rutile tin(IV) oxide, substitutional Cr impurity at the Sn site, charge +1, spin 1/2, about D2h symmetry, nucleus: Sn with 6 O at 2.04 to 2.12 Å, 3.17 Å from the atom with the most spin, mean of 2 alike / HSE (remark: the ground state is unsure; the isotropic part lacks core polarization) / ¹¹⁹Sn isotropic hyperfine parameter: -371 MHz / ¹¹⁹Sn dipolar hyperfine coupling T (A∥ = a_iso + 2T): -11.1 MHz
ordered Hf0.5Zr0.5O2 (Pc), complex of a substitutional La impurity at the Zr site and a substitutional Ti impurity at the Hf site, polar orthorhombic phase, Hf and Zr in alternate (001) planes, charge 0, spin 1/2, about C1 symmetry, nucleus: Ti with 7 O at 1.82 to 2.59 Å, part of the defect, 2.59 Å from the atom with the most spin / HSE (remark: transition-metal guests' couplings missed their lab check; a lower, rearranged state exists) / smallest-magnitude principal value of the ⁴⁷Ti hyperfine tensor: 1.87 MHz / principal value of A(⁴⁷Ti) with the second-largest magnitude: 1.89 MHz / ⁴⁷Ti hyperfine matrix eigenvalue with the largest absolute value: 2.73 MHz / a_iso^core(⁴⁷Ti): -1.33 MHz
bare GaAs(110) surface, N atom (in C6H18N3Ti; bonded to 2 C and Ti, and to Ga of the surface) of the adsorbed product of the step Ti(NMe2)4 → Ti(NMe2)3* + NMe2*, coverage 0.74 per nm² / HSE06 ΔSCF on r²SCAN+rVV10 geometries (remark: its lab check passed, but had no case like this; the product may have lower forms) / N 1s core-level binding energy (CLBE, from the surface's pre-adsorption vacuum level, aligned to one measured peak): 403.85 eV
Al3 Ni2 (P-3m1), D513 structure, in tension along [0001], other stresses relaxed / GGA-PBEsol / true stress at 1% tensile strain: 2.66 GPa / true stress at 2.5% tensile strain: 6.30 GPa / true stress at 5% tensile strain: 11.1 GPa / true stress at 7.5% tensile strain: 14.8 GPa / true stress at 10% tensile strain: 17.7 GPa / true stress at 12.5% tensile strain: 19.7 GPa
amorphous In-Ga oxide (In:Ga = 1:5), O atom (bonded to 3 Ga at 1.89 to 1.95 Å), defect-free, quenched sample 5 / r²SCAN with semicore states (remark: such values missed their lab check; a learned potential made the glass) / nuclear quadrupole coupling constant C_Q of ¹⁷O: 6.43 MHz
Ge(100)-(2×1):H with one H per dimer atom, etch step (*Ge)2(*GeH)GeCl + HCl(g) → (*Ge)2GeCl2 + *GeH2 (HCl breaking the Ge-Ge dimer bond), 1.28 nm² cell / r²SCAN+rVV10 (remark: this method missed its lab check on barriers) / activation energy from the adsorbed state: 1.50 eV / barrier height relative to the separated reactants: 1.22 eV / energy barrier for the reverse reaction: 1.33 eV
gallium mononitride, complex of a substitutional Ca impurity at the Ga site and a substitutional Fe impurity at the Ga site, in its lowest form at each charge / r²SCAN (remark: not checked against measurements) / lowest of the three principal elastic dipole components, charge -1, Fermi level pinned to the VBM (positive = lattice dilation): 12.9 eV / intermediate principal double-force moment of the defect (elastic dipole, positive = expansive), charge -1, Fermi level at the top of the valence band: 14.7 eV / highest elastic dipole principal value for the defect with charge -1, Fermi level at the top of the valence band (expansion positive): 15.4 eV
intermediate in the aqueous cleavage of the Ge-H bond of Ge(GeH3)3-H (a cluster model of germanium) by OH⁻ with N(CH3)4⁺, 3 further explicit waters, etchant at 1 mol/L, its parts already together, direct path with no adduct; at this point: with the bond broken and a new group on the center / ωB97M-V/SMD//B3LYP-D4 / IAO partial charge of the central Ge: 0.44 e / partial charge on the leaving hydrogen from intrinsic atomic orbital analysis: -0.61 e / Ge–O Wiberg index for the newly created bond: 0.75
cleavage of SiH3Cl* into SiH3* + Cl* on a CoSi2(111) slab terminated by Si and pre-covered by 1.8 PF3 per nm², 1.12 nm² cell / harmonic transition-state theory on RPBE//rev-vdW-DF2 (remark: the reactant is unbound in this method, so this means little) / log10 of the forward rate coefficient in s⁻¹ at 200 °C: 1.9 / log10 of the forward rate coefficient in s⁻¹ at 300 °C: 3.6 / log10 of the forward rate coefficient in s⁻¹ at 400 °C: 4.8
gallium zinc oxide (amorphous, 1 Ga per 5 Zn), Zn atom (bonded to 4 O at 1.96 to 2.09 Å), defect-free, quenched sample 7 / LAK on r²SCAN geometries (remark: such values missed their lab check; a learned potential made the glass) / ⁶⁷Zn NMR quadrupolar coupling parameter C_Q: 18.9 MHz
BN (F-43m), interstitial N, net spin 1 μB at charge 0 and 0 μB at charge -1 / r²SCAN (remark: such values missed their lab check) / energy released on relaxing charge state 0 from the equilibrium geometry of charge state -1 to its own: 0.65 eV / mean number of phonons emitted (Huang–Rhys factor) on relaxing in charge state 0 from the charge -1 geometry: 5.7 / effective phonon frequency ħΩ for charge state 0 in the 0/-1 configuration coordinate diagram: 105 meV / energy released on relaxing charge state -1 from the equilibrium geometry of charge state 0 to its own: 0.69 eV / mean number of phonons emitted (Huang–Rhys factor) on relaxing in charge state -1 from the charge 0 geometry: 6.0 / effective phonon frequency ħΩ for charge state -1 in the 0/-1 configuration coordinate diagram: 107 meV
hydroxylated α-Al2O3(0001) with a bridging OH density of 15.3 nm⁻², band of the O-H stretch of hydrogen-bonded OH bonded to two Al (one mode per cell) at the reacting site after the step O-H* + HfCl4 → O-HfCl3* + HCl, 1.4 nm² cell / r²SCAN+rVV10 (remark: not checked against measurements; the product may have lower forms) / absolute IR intensity A per cell (E-field perpendicular to the surface): 68 km/mol
one adsorbed H atom on an Ti(0001) substrate / transition-state theory on RPBE with PBEsol's prefactor (remark: the same calculation in r2SCAN+rVV10 missed its lab check on barriers) / single-path hopping rate in the most favorable direction at 25 °C: 1.7e+09 s⁻¹ / single-path hopping rate in the most favorable direction at 100 °C: 1.1e+10 s⁻¹ / single-path hopping rate in the most favorable direction at 250 °C: 9.3e+10 s⁻¹
3C-carborundum (F-43m), substitutional Au impurity at the Si site, 3C polytype, charge +2, spin 1/2, about C3v symmetry, nucleus: Si with 4 C at 1.87 to 1.88 Å, 5.03 Å from the atom with the most spin, mean of 3 alike / DD-PBE0 on HSE06 geometries (remark: the isotropic part lacks core polarization) / Si-29 contact hyperfine constant: -3.23 MHz / anisotropic HF interaction constant b for ²⁹Si (defined by A∥ = a + 2b): -1.32 MHz
monoclinic gallium sesquioxide, substitutional K impurity at the Ga site, charge -1, spin 1/2, on the Ga site with 6 O at a mean 2.00 Å, about C1 symmetry, nucleus: K with 7 O at 2.29 to 2.99 Å, part of the defect, 2.35 Å from the atom with the most spin / PBEsol on HSE06 geometries (remark: this charge is never the stable one; the isotropic part lacks core polarization) / ³⁹K isotropic hyperfine parameter a: 1.27 MHz / anisotropic ³⁹K hyperfine constant b (A∥ = a + 2b): 5.73 MHz
elemental silicon, complex of a substitutional Au dopant and a substitutional Ga dopant, charge +1, spin 1/2, about Cs symmetry, nucleus: Si with 4 Si at 2.36 Å, 3.78 Å from the atom with the most spin / HSE / spin density integrated over the atom's Voronoi cell: 0.021 electrons / spin-up minus spin-down s occupation in the atom's PAW sphere: 0.001 electrons / integrated p spin density inside the atomic PAW sphere: 0.009 electrons / d-projected spin magnetization within the atom's PAW sphere: 0.001 electrons